DFT results

r²SCAN+rVV10 gives PtC4O2N2H10Cl2 [#2] a cohesive energy with spin-orbit coupling of 4.00 eV/atom.
r2SCAN meta-GGA predicts that LiZrPtAl [#216] has a cohesive energy with spin-orbit coupling of 4.94 eV/atom.
r2SCAN meta-GGA predicts that Na3Y3HfS8 [R-3m] has a cohesive energy with spin-orbit coupling of 5.07 eV/atom.
r2SCAN meta-GGA predicts that HfZrON2 [#107] has a cohesive energy with spin-orbit coupling of 7.19 eV/atom.
r²SCAN+rVV10 predicts that C12H12Cl4N2Pt [P-1] has a cohesive energy with spin-orbit coupling of 4.74 eV/atom.
r2SCAN meta-GGA predicts that ZrTi2PtN [#123] has a cohesive energy with spin-orbit coupling of 6.26 eV/atom.
r2SCAN meta-GGA predicts that K2MgWO2(PO4)2 [#1] has a cohesive energy with spin-orbit coupling of 5.46 eV/atom.
r2SCAN meta-GGA predicts that KNbWO6 [#46] has a cohesive energy with spin-orbit coupling of 6.13 eV/atom.
r2SCAN meta-GGA predicts that LaTa(PO4)2(SO4) [#9] has a cohesive energy with spin-orbit coupling of 5.81 eV/atom.
r²SCAN+rVV10 predicts that C9H13Cl2N3O4PtS [#2] has a cohesive energy with spin-orbit coupling of 4.39 eV/atom.
r²SCAN+rVV10 predicts that C6H6Cl2N2Pt [#14] has a cohesive energy with spin-orbit coupling of 4.77 eV/atom.
r2SCAN meta-GGA predicts that Ru2HfSi [#225] has a cohesive energy with spin-orbit coupling of 6.57 eV/atom.
r2SCAN meta-GGA predicts that MgSc2HfS6 [R3] has a cohesive energy with spin-orbit coupling of 5.27 eV/atom.
r2SCAN meta-GGA predicts that ZnHfN2 [#166] has a cohesive energy with spin-orbit coupling of 5.34 eV/atom.
r²SCAN+rVV10 predicts that LiPtH2F8 [#2] has a cohesive energy with spin-orbit coupling of 3.40 eV/atom.
r²SCAN+rVV10 predicts that C10H10Cl6N2Os [#72] has a cohesive energy with spin-orbit coupling of 4.63 eV/atom.
r2SCAN meta-GGA gives YRh2IrC [#123] a cohesive energy with spin-orbit coupling of 6.18 eV/atom.
r²SCAN+rVV10 predicts that C28H26Cl6N4Pt [#2] has a cohesive energy with spin-orbit coupling of 4.92 eV/atom.
r²SCAN+rVV10 gives C7H7NS4W [#2] a cohesive energy with spin-orbit coupling of 4.89 eV/atom.
r²SCAN+rVV10 predicts that Pt2RhO6 [#12] has a cohesive energy with spin-orbit coupling of 4.44 eV/atom.
r2SCAN meta-GGA predicts that Ta3NbS6 [#182] has a cohesive energy with spin-orbit coupling of 5.92 eV/atom.
r2SCAN meta-GGA predicts that KLa2PtO5 [P4/mbm] has a cohesive energy with spin-orbit coupling of 5.63 eV/atom.
r2SCAN meta-GGA gives Ca2IrH5 [#107] a cohesive energy with spin-orbit coupling of 3.50 eV/atom.
r2SCAN meta-GGA gives CuMgPt2O6 [#65] a cohesive energy with spin-orbit coupling of 4.48 eV/atom.
r2SCAN meta-GGA gives Rb2LiIrF6 [Fm-3m] a cohesive energy with spin-orbit coupling of 4.04 eV/atom.
r2SCAN meta-GGA gives ZnTaNbO6 [P-31c] a cohesive energy with spin-orbit coupling of 6.22 eV/atom.
r2SCAN meta-GGA gives Y7Ta3O18 [#2] a cohesive energy with spin-orbit coupling of 7.30 eV/atom.
r2SCAN meta-GGA predicts that CuTaF6 [#87] has a cohesive energy with spin-orbit coupling of 4.98 eV/atom.
r²SCAN+rVV10 predicts that PtPS [#60] has a cohesive energy with spin-orbit coupling of 4.65 eV/atom.
r2SCAN meta-GGA predicts that Y2Hf4Al3N3 [#15] has a cohesive energy with spin-orbit coupling of 6.00 eV/atom.
r2SCAN meta-GGA predicts that RhPt2Cu [#139] has a cohesive energy with spin-orbit coupling of 4.95 eV/atom.
r2SCAN meta-GGA predicts that Hf2Ti3Ir [#194] has a cohesive energy with spin-orbit coupling of 5.85 eV/atom.